Calculated properties

With r2SCAN, we obtain for VMn3P4 (Pm) a cell volume per atom of 13.3 Å3/atom.
Calculations on Sc4S5 (I4/m) with r2SCAN yield a cell volume per atom of 19.3 Å3/atom.